formula & symmetry & system & method & remark & result \\
\hline
a-Si$_3$N$_4$ surface at coverages of 4.3 nm⁻² for NH$_2$ and 4.3 nm⁻² for NH & - & etch step (*N)2(*NH)Si(NH2) + HF(g) → (*N)2(*NH)SiF + NH3(g) (HF replacing NH2), at the Si that starts bonded to N at 1.71, N at 1.71, N at 1.81 and N at 1.85 Å, whose 1.71 Å bond breaks, 1.16 nm² cell & HSE06-D3(BJ)//r2SCAN+rVV10 & one patch of a glass that a learned potential made; one site of one small amorphous model; the surface is metastable, as it has a lower form & computed energy gap E$_g$ of the thin slab with its surface states prior to the reaction 4.34 eV; slab HOMO energy vs. vacuum before the reaction step -5.17 eV; lowest unoccupied orbital energy of the initial slab on the absolute vacuum scale -0.83 eV \\
zirconium diboride & P6/mmm, #191 & Mo substitutional on Zr, rich limits set by the pure elements or spontaneous vacancies, ignoring other compounds & optB86b-vdW on r2SCAN geometries & not checked against measurements; may not be converged with the cell's size & Mo impurity formation energy in the Zr-rich limit, referenced to bulk Mo 2.42 eV; Mo impurity formation energy in the B-rich limit, referenced to bulk Mo -0.73 eV \\
amorphous In-Ga oxide (In:Ga = 1:1) & - & O atom (neighbours Ga at 1.86 Å (which has 4 O), Ga at 1.90 Å (4 O), Ga at 1.92 Å (4 O); 2.61 Å from the defect) at an O vacancy (charge 0; the missing O was bonded to 2 In and 1 Ga; nearest metals In at 1.6 Å, In at 1.8 Å, Ga at 2.2 Å, Ga at 3.6 Å and Ga at 3.7 Å), 1 eV broadening, energy scale calibrated to ZnO's measured peak & LAK with a full core hole on r2SCAN geometries & not checked against measurements; a learned potential made the glass & oxygen K-shell absorption cross-section σ at the spectrum's only peak 1.43 Mb \\
wurtzite Al$_{0.75}$Sc$_{0.25}$N with 2.08% Ca on the cation sublattice and 2.08% O on the anion sublattice & - & stress-free, one quasi-random Al35Sc12CaN47O cell & DFT-PBEsol & - & static k value perpendicular to the c-axis at fixed strain 9.67; static dielectric tensor component ε$_{33}$ at fixed strain 13.09 \\
zinc-blende SiGe & F$\bar{4}$3m, #216 & Pd substitutional on Si, an ordered alloy, net spin 0 μB at charge 0 and 1 μB at charge -1 & DD-r2SCAN & the same atoms are lower as another defect; the spin is unsure; such values missed their lab check & photoluminescence linewidth at 0 K for recombination of a conduction-band electron with the defect in charge state 0 0.07 eV \\
gaseous WH2CpI & - & - & ωB97X-D3(BJ) & - & μ 2.96 D \\
oxidation of the Si-Si linkage in SiH$_2$(OH)-SiH$_3$ (a molecular model of silicon) in aqueous media with H$_2$O$_2$ as the oxidant & - & 3 further explicit waters, etchant at 1 mol/L, multistep oxidation & r2SCAN-D4/SMD//B3LYP-D4 & this method missed its lab check; the change with temperature is unreliable & log₁₀(k$_{TST}$/s⁻¹) per bond (80 °C, [etchant] = 1 M) 2.7 \\
gas-phase reaction GaMe3(NMe3) → GaMe3 + NMe3 & - & - & CCSD(T)//PBE0-D3(BJ) & - & bond dissociation enthalpy at 298 K 93.6 kJ mol⁻¹ \\
a-InGaZnO$_4$ model prepared by cooling at 270 K/ps & - & H atom (of a hydroxyl; nearest O at 0.987 and 1.83 Å; its O has Zn at 1.97 Å (which has 4 O), In at 2.29 Å (6 O), In at 2.50 Å (6 O)) at interstitial H (charge -1; as a hydroxyl; nearest metals Zn at 2.2 Å, Zn at 2.3 Å, In at 2.5 Å, In at 2.6 Å and In at 2.7 Å) & LAK on r2SCAN geometries & such values missed their lab check, which had only other elements; a learned potential made the glass; metals trap two of the electrons, and in HSE06 such forms are almost never as stable as charge +1; includes a lasting rearrangement of the glass & ²H quadrupole coupling constant C_Q 0.223 MHz; EFG tensor asymmetry 0.04 \\
loss of one F atom from adsorbed TiF$_2$ to the surface, forming TiF* and F*, on Al-terminated Al$_3$Ti(110) & - & - & r2SCAN+rVV10//rev-vdW-DF2 & this method puts whole depositions too far uphill & surface reaction energy ΔE, each adsorbate in its own cell 0.54 eV \\
bare Si(100), with buckled dimers (p(2×2)) & - & O atom (bonded to C, and to Si of the surface) of intact adsorbed HCOOH, coverage 0.85 per nm² & HSE06 ΔSCF on r2SCAN+rVV10 geometries & at best metastable, as a reacted form is lower & BE(O 1s) relative to E$_{vac}$ of the surface prior to adsorption (single-line experimental calibration) 535.89 eV \\
pair of neutral P and Au atoms in vacuum & - & lowest electronic state found, the interaction energy over the bare nuclei's repulsion & scalar-relativistic r2SCAN & not checked against measurements & φ(r = 0.25 Å) 0.160; φ(r = 0.3 Å) 0.123; φ(r = 0.35 Å) 0.0967; φ(r = 0.4 Å) 0.0768; φ(r = 0.45 Å) 0.0613; φ(r = 0.5 Å) 0.0493 \\
gas-phase reaction AsH2(SiMe3) → AsH2 + SiMe3 & - & - & PBE0-D3(BJ) & - & bond dissociation enthalpy at 298 K 282.6 kJ mol⁻¹; ΔS$_{rxn}$ at 298 K and 1 bar 158 J/(mol K) \\
W & Im-3m & interstitial O at the 1/2⟨111⟩ 71° mixed dislocation, Burgers vector 1/2⟨111⟩, line along ⟨111⟩, glide plane (110), one defect per 8.2 Å of line & DFT-PBEsol & the same calculation in r2SCAN missed its lab check & segregation energy to the dislocation, sign chosen so that positive means attraction 2.78 eV \\
CF2 adsorbed on fluorinated anatase TiO2(101), with 5.2 terminal F and 5.2 bridging F per nm² & - & coverage 0.86 per nm², reacted: CF3 (with F from the surface, on Ti) & r2SCAN+rVV10 & not checked against measurements; other products may be lower & adsorption energy with surface reaction, referenced to the gas-phase molecule (exothermic negative) -0.67 eV \\
amorphous Ta$_2$O$_5$ surface with an OH density of 4.7 nm⁻² & - & tricarbonyl(trimethylenemethane)ruthenium adsorbed on a full inhibitor layer of ethanol (bound by EtOH + OH* → C2H5O* + H2O; 4.7 per nm²), less one molecule per cell,, 1.27 nm² cell & rev-vdW-DF2//r2SCAN+rVV10 & not checked against measurements; one patch of a glass that a learned potential made; the slab has a lower form & adsorption energy for molecular (undissociated) adsorption, negative if favourable -0.54 eV \\